Task: estimate the DFT (PBE) result for the Ga(Si) defect in β-Si3N4 (Ga doping level: 8.33%) (remark: doubtful: the moment doesn't fit the electron count, so bands are partly filled on this k-mesh).
Answer: net spin moment of the cell 0.739 μB and largest spin moment on one atom 0.074 μB

Task: estimate the MACE-MPA-0 (machine-learned potential) result for the Vac(I)^0 defect in ordered LiCl0.5I0.5 (R-3m) (28-site supercell, all Δμ = 0 relative to the elemental phases).
Answer: defect formation energy 2.13 eV

Task: estimate the PW91 result for a two-dimensional structure of VWSe4 (remark: doubtful: it includes the strain energy of another functional's geometry).
Answer: energy of formation -0.61 eV per atom

Task: estimate the DFT (PBEsol) result for the (10-10) surface of wurtzite AlAs (P63mc) (13.9 Å film).
Answer: ionization potential 5.36 eV
In experiments on AlAs (F-43m), the ionisation energy is 6 eV.

Task: estimate the rVV10 result for the Se(W)^0 defect in ordered W0.5Mo0.5SeTe (P-6m2) (24-site supercell, all Δμ = 0 relative to the elemental phases).
Answer: defect formation energy 3.62 eV

Q: What does rev-vdW-DF2 give for PtZrS2Se2 (Pm) (remark: without LO-TO splitting)?
A: The top optical phonon is 376 cm⁻¹.

Q: What does DFT (PBEsol) give for ordered Cd0.5Hg0.5GaAlTe4 (C2)?
A: The mean distance from Hg to its 4 nearest neighbours is 2.816 Å and the mean distance from Cd to its 4 nearest neighbours is 2.802 Å.

Q: What does HSE06 hybrid DFT give for Cs6OCl4 (R-3c)?
A: The calculated widest gap near the Fermi level is 3.438 eV and the calculated gap between filled and empty levels is 3.438 eV.

Task: estimate the r2SCAN+D3(BJ) result for a two-dimensional structure of ordered In0.5Ga0.5S0.5Se0.5 (Cm) (N = 2 layers).
Answer: mean distance to the nearest neighbour 2.443 Å, height between the outermost atoms 13.36 Å and mean spacing of the layers 8.178 Å

Task: estimate the vdW-DF-cx result for the (110) surface of L10 IrV (P4/mmm) (7.7 Å film).
Answer: work function 4.58 eV

Q: What does PBE+D3(BJ) give for ordered SnAs0.5P0.5 (P4/mmm)?
A: The volume is 22.3 Å³ per atom.

Q: What does r2SCAN meta-GGA give for the Vac(Th)^0 defect in Th3Y (Pm-3m) (Th-rich environment, 32 atoms per supercell)?
A: The defect formation energy is 1.96 eV.

Task: estimate the rev-vdW-DF2 result for a sheet of WO2 (P63/mmc) (4 layers).
Answer: electron affinity 5.27 eV

Task: estimate the DFT (PBE) result for the Si(As) defect (site 1 of 5) in Ga2In4As5Sb (P3m1) (Si doping level: 20%).
Answer: lattice constant a 4.314 Å, lattice constant c 21.10 Å, mean distance from the doped site to its 4 nearest neighbours 2.570 Å and change in volume per atom -0.947 %

Task: estimate the SCAN result for the O(i)^0 defect in Al4CuIr (I422) (24 atoms per supercell).
Answer: density of states within about 0.4 eV of the Fermi level 0.341 states/eV per atom

Q: What does PET-OMat-S (machine-learned potential) give for a (001)-oriented AlCo surface (C2/m) (15.5 Å thick)?
A: The surface energy is 1.86 J/m².

Q: What does DFT (PBEsol) give for ZnK4As2 (R-3m)?
A: The energy of formation is -0.42 eV per atom.

Q: What does DFT (PBE) give for Zr3CN2 (Immm)?
A: The volume is 12.5 Å³ per atom.

Task: estimate the MACE-MPA-0 (machine-learned potential) result for the Cu(Zn)^0 defect (11-fold site) in γ-brass Zn8Cu5 (Zn-rich environment, 26 atoms per supercell).
Answer: defect formation energy 0.29 eV

Task: estimate the DFT (PBE) result for Cd substituting for Na (14-fold site) in NaHg (Cmcm) (25% Cd).
Answer: lattice constant a 6.988 Å, lattice constant b 10.98 Å, lattice constant c 5.333 Å and mean distance from the doped site to its 14 nearest neighbours 3.441 Å

Q: What does PBE+D3(BJ) give for ReMnS4 (P-1)?
A: The lattice constant a is 6.175 Å, the lattice constant b is 6.216 Å, the lattice constant c is 6.332 Å, the density is 6.074 g/cm³, the mean distance to the nearest neighbour is 2.285 Å and the mean spacing of the layers is 5.870 Å.

Task: estimate the SevenNet-0 (machine-learned potential) result for a (100)-oriented Cu4Co surface (C2/m) (7.3 Å thick).
Answer: surface energy 1.51 J/m²

Task: estimate the DFT-LDA result for the Sn(In) defect in ordered In0.25Ga0.75Te0.5Se0.5 (P3m1) (Sn doping level: 25%) (remark: doubtful).
Answer: net spin moment of the cell 0.378 μB and largest spin moment on one atom 0.040 μB

Task: estimate the BLYP result for a (010)-oriented monoclinic KO3Cl surface (P21/m) (8.4 Å thick).
Answer: electron affinity 1.27 eV

Task: estimate the DFT-LDA result for a (11-20)-oriented WC-type WN surface (8.5 Å thick).
Answer: work function 4.76 eV
Experimentally, WN (phase not stated) has a work function of 5 eV.

Task: estimate the DFT (PBEsol) result for a (11-20)-oriented AgCo surface (P-6m2) (9.3 Å thick).
Answer: surface energy 1.18 J/m²

Task: estimate the PBE+D3(BJ) result for HfVS4 (P2/m).
Answer: volume 18.9 Å³ per atom

Q: What does DFT (PBE) give for MoZrLi2O6 (R3)?
A: The energy of formation is -2.48 eV per atom.

Q: What does r2SCAN meta-GGA give for Ti3IrSi4 (Pm)?
A: The lattice constant a is 4.915 Å, the lattice constant b is 3.761 Å, the lattice constant c is 6.220 Å and the β of the conventional cell is 91.69 °.

Task: estimate the DFT (PBE) result for the (10-10) surface of InGaBiI (P63mc) (13.2 Å film).
Answer: mean distance to the nearest neighbour 2.961 Å, distance between the film's outermost nuclei 13.37 Å and shortest distance between two atoms 2.795 Å

Task: estimate the DFT-LDA result for the Sb(In)^0 defect (next to 3 P and 1 Sb) in ordered InP0.5Sb0.5 (P3m1) (36 atoms per supercell).
Answer: density of states within about 0.4 eV of the Fermi level 0.091 states/eV per atom

Task: estimate the DFT (PBE) result for Mg2PCl (P3m1).
Answer: volume 22.0 Å³ per atom